The reaction [C2H3O2]* + HfCp2Me2 → Me* + [C2H3O2]Hf(C5H5)2Me (HfCp2Me2 = bis(cyclopentadienyl)dimethylhafnium) at a full inhibitor layer of acetic acid (bound by AcOH + NH2* → C2H3O2* + NH3; 4.3 per nm²) on amorphous Si3N4 with 4.3×10¹⁴ cm⁻² NH2 and 4.3×10¹⁴ cm⁻² NH (A = 1.16 nm², P = 10 Pa) was studied in transition-state theory on ωB97M-V//r²SCAN+rVV10 (remark: not checked against measurements; from a constrained structure, not a true saddle; its edge-sharing tetrahedra may be unusually reactive; one patch of a glass that a learned potential made; other bonds change too; the slab has a lower form; the true top may be higher; with estimated vibrations), where its log k (base 10, k in s⁻¹) for the surface reaction from the adsorbed state at 250 °C equals -14.5. Within transition-state theory on rev-vdW-DF2//r²SCAN+rVV10, the reaction O-H* + RuO4 → O-RuO3(OH)* at a full inhibitor layer of (dimethylamino)trimethylsilane (bound by SiMe3(NMe2) + H* → SiC3H9* + C2H7N; 2.8 per nm²), less one molecule per cell, on amorphous SiO2 surface bearing 4.1 OH groups per nm² (A = 1.45 nm², P = 10 Pa) (remark: not checked against measurements; one patch of a glass that a learned potential made; the slab has a lower form; with estimated vibrations) is found to have a log k (base 10, k in s⁻¹) for the surface reaction from the adsorbed state at 250 °C of -1.4. The reaction O-H* + Hf(MeCp)2Me(OMe) → O-Hf(MeCp)2Me* + MeOH (Hf(MeCp)2Me(OMe) = methoxo(methyl)bis(methylcyclopentadienyl)hafnium) at a full inhibitor layer of aniline (bound by aniline + OH* → C6H6N* + H2O; 4.2 per nm²) on amorphous HfO2 surface bearing 6.7 OH groups per nm² (A = 1.19 nm², P = 10 Pa) was studied in transition-state theory on HSE06-D3(BJ)//r²SCAN+rVV10 (remark: not checked against measurements; a surface atom is drawn up, over an unknown barrier; from a constrained structure, not a true saddle; one patch of a glass that a learned potential made; with estimated vibrations), where its log k (base 10, k in s⁻¹) for the surface reaction from the adsorbed state at 250 °C equals -26.2.